First-principles data

Formula	Case	Theory	Remark	Result
amorphous Si₃N₄ film surface with NH₂ and NH site densities of 4.3 and 4.3 nm⁻², respectively	reaction N-H* + Ru(dmpd)2 → N-Ru(dmpd)* + Hdmpd (Ru(dmpd)2 = bis(2,4-dimethylpentadienyl)ruthenium) at a full inhibitor layer of acetylacetone (enol) (bound by Hacac + NH2* → C5H7O2* + NH3; 3.4 per nm²), less one molecule per cell,, 1.16 nm² surface unit cell	optB88-vdW//r2SCAN+rVV10	not checked against measurements; a higher saddle may lie on the way; its edge-sharing tetrahedra may be unusually reactive; one patch of a glass that a learned potential made; the slab has a lower form	TS energy relative to separated reactants 1.52 eV; Ea from the adsorbed state 2.70 eV; change in transition-state energy due to the inhibitor (inhibited − uninhibited, most favorable site on each) 1.47 eV
clean C54-TiSi₂(001)	reaction HfCl4 → HfCl3* + Cl* at a full inhibitor layer of 3-hexyne (bound by hexyne → C6H9* + H*; 2.6 per nm²), less one molecule per cell,, 1.57 nm² surface unit cell	rev-vdW-DF2//r2SCAN+rVV10	not checked against measurements; from a constrained structure, not a true saddle; the slab has a lower form	TS energy relative to separated reactants -2.17 eV; Ea from the adsorbed state 0.90 eV; change in transition-state energy due to the inhibitor (inhibited − uninhibited, most favorable site on each) 1.05 eV
a-Al₂O₃ slab with 7.2 surface OH per nm²	reaction O-H* + WF6 → O-WF5* + HF, 1.11 nm² surface unit cell	optB88-vdW//r2SCAN+rVV10	r2SCAN+rVV10 missed its lab check on barriers; a higher saddle may lie on the way; one patch of a glass that a learned potential made; other bonds change too; the slab has a lower form	TS energy relative to separated reactants -0.63 eV
clean Ru(0001)	reaction [C5H14NSi]* + AlMe3 → Me* + [C5H14NSi]AlMe2* (AlMe3 = trimethylaluminium) at a full inhibitor layer of (dimethylamino)trimethylsilane (bound by SiMe3(NMe2) → SiC5H14N* + ½ H2; 1.9 per nm²), 1.57 nm² surface unit cell	optB88-vdW//r2SCAN+rVV10	not checked against measurements; an unconfirmed saddle	TS energy relative to separated reactants 0.68 eV; Ea from the adsorbed state 1.48 eV
a-TiO₂ slab with 4.1 surface OH per nm²	reaction MoCl5 → MoCl4* + Cl* at a full inhibitor layer of 3-hexyne (bound by hexyne + H* → C6H11*; 2.7 per nm²), 1.46 nm² surface unit cell	optB88-vdW//r2SCAN+rVV10	not checked against measurements; from a constrained structure, not a true saddle; one patch of a glass that a learned potential made	TS energy relative to separated reactants -0.16 eV; Ea from the adsorbed state 0.84 eV; change in transition-state energy due to the inhibitor (inhibited − uninhibited, most favorable site on each) 1.13 eV
bare W(110)	reaction MoOCl4 → MoOCl3* + Cl* at a full inhibitor layer of butanal (bound by butanal → C4H7O* + ½ H2; 4.0 per nm²), 1.48 nm² cell	rev-vdW-DF2//r2SCAN+rVV10	not checked against measurements; the inhibitors move aside, over an unknown barrier; the top may be a constrained point on the way into the layer	TS energy relative to separated reactants -0.76 eV
hydrogenated amorphous silicon carbide (a-SiC:H, 42 at.% H, Si₄₀C₄₄H₆₀ cell)	reaction Si-Si + NH3 → Si-NH2 + H-Si of one molecule with one Si-Si bond, at one 2.47 Å Si–Si bond selected for a low-lying TS, attacked centre linked to 3 C and 1 Si, leaving centre to 3 C and 1 Si with its back bonds at 101°, 110° and 119° to that bond	rev-vdW-DF2 on r2SCAN+rVV10 geometries	barely checked against measurements; the glass is a bond-switching model; probably about 0.2 eV too low, to judge by coupled cluster on molecules	TS energy (relative to the isolated molecule and bare glass) 1.58 eV; activation energy relative to the molecule's lowest-energy state next to the bond 0.75 eV
bare Mo(110)	reaction [C4H9S]* + GaMe3 → Me* + [C4H9S]GaMe2 (GaMe3 = trimethylgallium) at a full inhibitor layer of butanethiol (bound by BuSH → C4H9S* + ½ H2; 5.9 per nm²), less one molecule per cell,, 1.54 nm² cell	r2SCAN+rVV10	not checked against measurements; from a constrained structure, not a true saddle; the top may be a constrained point on the way into the layer	TS energy relative to separated reactants 0.83 eV; Ea from the adsorbed state 1.20 eV
a-SiO₂ slab with 4.1 surface OH per nm²	reaction O-H* + MoCp2H2 → O-MoH(C5H5)2* + H2 (MoCp2H2 = bis(cyclopentadienyl)dihydridomolybdenum) at a full inhibitor layer of bis(dimethylamino)dimethylsilane (bound by SiMe2(NMe2)2 + H* → SiC4H12N* + C2H7N; 2.1 per nm²), 1.45 nm² surface unit cell	ωB97M-V//r2SCAN+rVV10	not checked against measurements; a spectator ligand has slipped on or left its metal; an unconfirmed saddle; one patch of a glass that a learned potential made; the slab has a lower form	TS energy relative to separated reactants 2.28 eV; Ea from the adsorbed state 3.18 eV; change in transition-state energy due to the inhibitor (inhibited − uninhibited, most favorable site on each) 2.08 eV
Cu₂O(100) slab with 5.6 bridge-bonded OH per nm² (native Cu oxide model)	reaction O-[C4H12NSi]* + Hf(NMe2)4 → O-Hf(NMe2)3* + [C4H12NSi]NMe2 (Hf(NMe2)4 = tetrakis(dimethylamido)hafnium) at a full inhibitor layer of bis(dimethylamino)dimethylsilane (bound by SiMe2(NMe2)2 + H* → SiC4H12N* + C2H7N; 1.4 per nm²), less one molecule per cell,, 1.43 nm² surface unit cell	rev-vdW-DF2//r2SCAN+rVV10	not checked against measurements	TS energy relative to separated reactants 0.58 eV; Ea from the adsorbed state 1.79 eV; ΔEr for forming the adsorbed products from the non-interacting reactants 0.26 eV; reaction energy between isolated reactants and isolated products -0.44 eV
bare TiN(100)	reaction Mo(NMe2)4 → C8H23MoN4* + H* (by C-H scission, on the surface's metal atoms; Mo(NMe2)4 = tetrakis(dimethylamido)molybdenum) at a full inhibitor layer of butanethiol (bound by BuSH → C4H9S* + ½ H2; 5.6 per nm²), 1.78 nm² cell	optB88-vdW//r2SCAN+rVV10	not checked against measurements; from a constrained structure, not a true saddle; its electronic state is in doubt; the reference layer relaxed to a lower form	TS energy relative to separated reactants 5.68 eV; Ea from the adsorbed state 6.49 eV; change in transition-state energy due to the inhibitor (inhibited − uninhibited, most favorable site on each) 8.36 eV
clean Cu(111)	reaction Hf(NMe2)4 → Hf(NMe2)3* + NMe2* (Hf(NMe2)4 = tetrakis(dimethylamido)hafnium) at a full inhibitor layer of hexanethiol (bound by HexSH → C6H13S* + ½ H2; 6.1 per nm²), less one molecule per cell,, 1.48 nm² surface unit cell	rev-vdW-DF2//r2SCAN+rVV10	not checked against measurements; a surface atom is drawn up, over an unknown barrier; from a constrained structure, not a true saddle; its electronic state is in doubt	TS energy relative to separated reactants 3.68 eV; Ea from the adsorbed state 4.19 eV
a-Si₂N₂O with NH₂, OH and NH surface densities of 1.7, 3.4 and 3.4 nm⁻²	reaction Ru(tmm)(CO)3 → Ru(tmm)(CO)2* + CO (Ru(tmm)(CO)3 = tricarbonyl(trimethylenemethane)ruthenium) at a full inhibitor layer of (dimethylamino)trimethylsilane (bound by SiMe3(NMe2) + H* → SiC3H9* + C2H7N; 2.5 per nm²), less one molecule per cell,, 1.18 nm² surface unit cell	rev-vdW-DF2//r2SCAN+rVV10	not checked against measurements; its edge-sharing tetrahedra may be unusually reactive; one patch of a glass that a learned potential made; the slab has a lower form	TS energy relative to separated reactants 1.41 eV; Ea from the adsorbed state 1.90 eV; change in transition-state energy due to the inhibitor (inhibited − uninhibited, most favorable site on each) 0.37 eV; ΔEr for forming the adsorbed products from the non-interacting reactants 0.94 eV; reaction energy between isolated reactants and isolated products 1.18 eV
a-HfO₂ slab with 6.7 surface OH per nm²	reaction [C5H7O2]* + HfCp2Me2 → Me* + [C5H7O2]Hf(C5H5)2Me* (HfCp2Me2 = bis(cyclopentadienyl)dimethylhafnium) at a full inhibitor layer of acetylacetone (enol) (bound by Hacac + OH* → C5H7O2* + H2O; 3.3 per nm²), less one molecule per cell,, 1.19 nm² surface unit cell	optB88-vdW//r2SCAN+rVV10	not checked against measurements; an unconfirmed saddle; one patch of a glass that a learned potential made	TS energy relative to separated reactants 0.62 eV; Ea from the adsorbed state 1.42 eV
clean Si(001) 2×1	reaction AsH3(g) → AsH2* + H* (dissociative adsorption) at the two atoms of one dimer (bare Ge and bare Ge), surface cell area 2.36 nm²	r2SCAN+rVV10	this method missed its lab check on barriers	transition state energy with respect to the isolated reactants -0.17 eV; ΔE‡_rev 1.68 eV
hydroxylated m-ZrO₂(1̄11) with 4.5 bridging OH/nm²	reaction Ru(tmm)(CO)3 → Ru(tmm)(CO)2* + CO (Ru(tmm)(CO)3 = tricarbonyl(trimethylenemethane)ruthenium) at a full inhibitor layer of acetic acid (bound by AcOH + OH* → C2H3O2* + H2O; 4.5 per nm²), 1.33 nm² surface unit cell	ωB97M-V//r2SCAN+rVV10	not checked against measurements; from a constrained structure, not a true saddle	TS energy relative to separated reactants 2.54 eV; Ea from the adsorbed state 3.37 eV; change in transition-state energy due to the inhibitor (inhibited − uninhibited, most favorable site on each) 1.86 eV